Computed values

| Crystal | Symmetry | System | Method | Remark | Average S–O bond length over 2 bonds to the defect S [angstrom] |
|---|---|---|---|---|---|
| monoclinic HfO2 | P21/c | Mg on Hf's site next to S on O's site, charge +2, at a 3-fold site of O, C1 symmetry | PBEsol at r2SCAN's lattice | - | 1.601 |
| wurtzite ZnO | P63mc, hexagonal | pair made of Na at the Zn position and S at the O position, defect charge +3, near-Cs geometry, strictly C1 | RPBE at r2SCAN's lattice | further local modes may be missing | 1.640 |